First-principles data

At the r2SCAN level, monoclinic CaTbGe₃ (P2₁/m) shows a modulus of rigidity (G) of 32 GPa and a tensile modulus of 82 GPa.

According to r2SCAN, rhombohedral CuBe₃AlO₅ (R3̄m) has a modulus of rigidity (G) of 126 GPa and a tensile modulus of 314 GPa.

At the r²SCAN+rVV10 level, monoclinic CsLiO (P2₁/c) shows a modulus of rigidity (G) of 13 GPa and a tensile modulus of 33 GPa.

At the r²SCAN+rVV10 level, monoclinic TeSe₅ (C2) shows a modulus of rigidity (G) of 12 GPa and a tensile modulus of 31 GPa.

At the r²SCAN+rVV10 level, FrSbS3 (P21) shows a modulus of rigidity (G) of 9 GPa and a tensile modulus of 23 GPa.

According to r²SCAN+rVV10, LiMg2Al9Sb8Te4 (I222) has a modulus of rigidity (G) of 24 GPa and a tensile modulus of 61 GPa.

At the r²SCAN+rVV10 level, Tl2Mg3Te4 (P-3m1) shows a modulus of rigidity (G) of 18 GPa and a tensile modulus of 45 GPa.

According to r²SCAN+rVV10, monoclinic K₂W₇S₁₆ (Pc) has a modulus of rigidity (G) of 16 GPa and a tensile modulus of 40 GPa.

At the r2SCAN level, inverse perovskite lithium barium fluoride shows a modulus of rigidity (G) of 49 GPa and a tensile modulus of 122 GPa. In experiments on it, the shear modulus is 45.78 GPa (single crystal, 293 K, Hill average of single-crystal constants, ultrasonic pulse).

At the r²SCAN+U level, inverse spinel cobalt ferrite (P4₁22) shows a modulus of rigidity (G) of 72 GPa and a tensile modulus of 193 GPa.

At the r2SCAN level, monoclinic Sc₄Zr₅W₂C₈ (C2/m) shows a modulus of rigidity (G) of 88 GPa and a tensile modulus of 214 GPa.

At the r²SCAN+U level, rhombohedral GaCrO₃ (R32) shows a modulus of rigidity (G) of 116 GPa and a tensile modulus of 299 GPa.